Calculated properties

Formula  Space group  Case  lab value  Method  Result
Zr-Cu-Pb compound Zr$_5$CuPb$_3$  P6$_3$/mcm  -  -  DFT-PBEsol  density of states within about 0.4 eV of the Fermi level 0.787 states/eV per atom
SnGeS2Se2  Pm  sheet, 3 layers  -  PBE+D3(BJ)  cleavage energy 0.37 J/m2
1T-TiSe$_2$  -  ultrathin sheet, layer count 2  -  PBE+D2  density of states within about 0.2 eV of the Fermi level 0.273 states/eV per atom
MgZn4S5  R3m  -  -  r²SCAN+rVV10  theoretical smallest direct gap 2.784 eV
InTe  I4/mcm  (101) surface, 5.4 Å film  -  DFT-PBE  ionization energy 4.63 eV
ordered Mo$_{0.75}$W$_{0.25}$Si$_2$  Immm  -  -  DFT-PBE  density of states within about 0.4 eV of the Fermi level 0.118 states/eV per atom
ordered FeGe$_{0.5}$Si$_{0.5}$  P2$_1$  -  -  MACE-MPA-0 (machine-learned potential)  lowest optical phonon at the zone centre (negative if imaginary) 137.4 cm⁻¹
dhcp Pd  -  (0001) surface plane, slab thickness = 11.3 Å  Pd (Fm-3m): work function = 5.22 eV (polycrystal, photoelectric effect)  DFT-PBEsol  work function 5.39 eV